Simulation summary

formula & space group & functional & remark & result & measured \\
\hline
RhCa₄N & C2/c & r2SCAN meta-GGA & - & λ_dip (reflectance) 390 nm; reflectance at the local minimum of the reflection spectrum 30 % & - \\
La₃LiB₂O₈ & P3̄m1 & r2SCAN meta-GGA & - & E(VB) − E(VB−1) 0.00 eV & - \\
Nb₂BC & Cmcm & r2SCAN meta-GGA & - & avg. Im ε_inter for λ from 800 to 2500 nm 24 & - \\
Mn₄OF₈ & Cc & r2SCAN+U & - & electron DOS effective mass 12 m0; effective DOS N_c (T = 300 K) 1e+21 per cm³; energy separation to the next conduction band of the same spin 0.00 eV; hole mass 18 m0; hole DOS mass m_dh 14 m0; effective DOS N_v (T = 300 K) 1.3e+21 per cm³ & - \\
Cu4AuGa & Pmmn & r2SCAN meta-GGA & - & absorptive part of the interband relative permittivity at 3 eV 9.4; absorptive part of the interband relative permittivity at 5 eV 5.9 & - \\
CoY₃La & C2/m & r2SCAN meta-GGA & metallic, and in good metals electrons carry most of the heat & B/G 2.14; longitudinal wave velocity 3.65 km s⁻¹; transverse wave speed c_T 1.96 km s⁻¹; average sound velocity 2.19 km s⁻¹; Debye temperature 210 K; lower limit of lattice thermal conductivity 0.44 W m⁻¹ K⁻¹ & - \\
Ag₃SeF₈ & C222 & r2SCAN meta-GGA & - & density ρ 4.37 g/cm^3 & - \\
Ga₄Au₅Pd & C2/m & r2SCAN meta-GGA & - & 4d-projected local density of states at the Fermi level per eV per palladium atom 0.27; 5d-projected local density of states at the Fermi level per eV per gold atom 0.11; 4s-projected local density of states at the Fermi level per eV per gallium atom 0.11; 4p-projected local density of states at the Fermi level per eV per gallium atom 0.42 & - \\
AuPd₁₄Mn & P4/mmm & r2SCAN meta-GGA & - & 3d-projected local density of states at the Fermi level per eV per manganese atom 0.088; 4d-projected local density of states at the Fermi level per eV per palladium atom 1.16; 5d-projected local density of states at the Fermi level per eV per gold atom 0.32 & - \\
AlTi₂Hf & Cmcm & r2SCAN meta-GGA & - & stiffness coefficient c11 190 GPa; stiffness coefficient c12 98.2 GPa; stiffness coefficient c13 66.0 GPa; stiffness coefficient c22 151 GPa; stiffness coefficient c23 58.3 GPa; stiffness coefficient c33 221 GPa & - \\
W₃Ta & Cmcm & r2SCAN meta-GGA & - & average Bader volume of Ta 14.1 Å³; average Bader volume of W 17.1 Å³ & - \\
C₉H₁₀ClNO₃ & Cc & r2SCAN+rVV10 & - & average QTAIM charge of C 0.29 e; average QTAIM charge of H 0.27 e; average QTAIM charge of O -1.22 e; average QTAIM charge of N -1.30 e; average QTAIM charge of Cl -0.28 e & - \\
In₃Sc₅ & P6₃/mcm & r2SCAN meta-GGA & - & bare Drude plasma energy 1.71 eV; smallest principal Drude plasma energy ħω_p 1.63 eV; lowest plasmon energy 12.75 eV; negative of the ratio of the real to the imaginary part of the permittivity at 633 nm 0.36; solar absorptivity of the opaque material 46 %; daylight transmittance of a 10 nm film 41 % & - \\
ZnCs₂SiSe₄ & Fddd & HSE06 hybrid DFT & - & theoretical smallest direct gap 3.54 eV; theoretical E_gap with SO coupling 3.49 eV & - \\
Sn₃Rh₇B₂ & Cmmm & r2SCAN meta-GGA & - & optical absorption per unit volume of a small spherical particle in water between 400 and 700 nm 16 μm²/μm³; optical absorption per unit volume of a small spherical particle in water between 700 and 1350 nm 3.1 μm²/μm³ & - \\
Ga₇Pt₄La₃ & C2/m & r2SCAN meta-GGA & - & average QTAIM charge of La 1.55 e; average QTAIM charge of Pt -1.43 e; average QTAIM charge of Ga 0.15 e & - \\
C₁₂H₈CdN₂O₄S & P4̄2₁m & r2SCAN+rVV10 shifted to the HSE06 gap & - & n_o(589 nm) 1.63; refractive index at 589 nm for light polarized along c 2.12 & - \\
Pt₉Pd₂Ti & P4/mmm & r2SCAN meta-GGA & - & rigidity modulus 79.5 GPa; elastic modulus 216 GPa; Poisson's ratio (μ) 0.36; density ρ 18.5 g/cm^3; incompressibility K 251 GPa; A^U 0.26 & - \\
GaBaSi & P6̄m2 & r2SCAN meta-GGA & - & hyperbolic bandwidth 0.20 eV; avg. Im ε_inter for λ from 800 to 2500 nm 7.7 & - \\
PdMg₃Sc₃Ge₂ & P6̄2m & r2SCAN meta-GGA & - & 450 nm reflectance 55 %; 550 nm reflectance 50 %; 633 nm reflectance 49 %; 650 nm reflectance 50 % & - \\
Zn₃IrRh₂Y₃ & P6̄2m & r2SCAN meta-GGA & - & density of states at the Fermi level 0.47 per eV per atom & - \\
BiSn₂Ca₅ & I4/mcm & r2SCAN meta-GGA & - & average Bader volume of Ca 17.3 Å³; average Bader volume of Sn 48.7 Å³; average Bader volume of Bi 63.0 Å³ & - \\
C₁₀H₈CaCuO₁₁ & C2/c & r2SCAN+rVV10 & - & copper 3d occupation number per atom 9.2; mean energy of the filled copper 3d states measured from the valence band edge -1.67 eV; hydrogen 1s occupation number per atom 0.4; mean energy of the filled hydrogen 1s states measured from the valence band edge -7.01 eV; carbon 2p occupation number per atom 2.4; mean energy of the filled carbon 2p states measured from the valence band edge -5.43 eV & - \\
CoCuAc₂O₆ & C2/m & r2SCAN+U & - & average volume per atom 12.2 A^3/atom & - \\
YbKP₂O₇ & P2₁/c & r2SCAN shifted to the HSE06 gap & - & RI at 589 nm (vibration direction 10° from a) 1.51; principal index of refraction at λ = 589 nm with vibration direction 28° from c 1.52; real part of the refractive index for E ∥ b at 589 nm 1.52 & - \\
CrHgTlF₆ & P312 & r2SCAN+U shifted to the HSE06 gap & - & static index of refraction (electronic only) 1.64; optical dielectric constant 2.68; real refractive index (589 nm) 1.66; long-wavelength Δn 0.041; Δn(589 nm) 0.046; Abbe coefficient 31 & - \\
V₂MgO₄ & Pbcm & r2SCAN+U & - & energy above the convex hull 62 meV per atom; density ρ 4.67 g/cm^3 & V2MgO4 (magnesiocoulsonite, Fd-3m): density = 4.31 g/cm³ \\
GaRhLa & Pnma & r2SCAN meta-GGA & - & B_0 89 GPa & - \\
UPdRbS₃ & Cmcm & r2SCAN+rVV10 & - & net magnetization 0.00 Bohr magnetons per atom & - \\
AuPt₂Mg₃Sc₃ & P6̄2m & r2SCAN meta-GGA & - & L* 83; a* (CIELAB colour) 0.00; CIELAB b* (+ yellow, − blue) 8; C*_ab 8 & - \\
GaMnBi₂O₆ & P1 & r2SCAN+U & - & effective DOS N_v (T = 300 K) 3.8e+19 per cm³; spacing between the uppermost valence band and the next one of like spin 0.84 eV; energy separation between the spin-up and spin-down valence-band maxima 0.78 eV & - \\
NiMn₄Zr₅ & P4/mmm & r2SCAN meta-GGA & - & optical absorption per unit volume of a small spherical particle in water between 400 and 700 nm 16 μm²/μm³; optical absorption per unit volume of a small spherical particle in water between 700 and 1350 nm 4.2 μm²/μm³ & - \\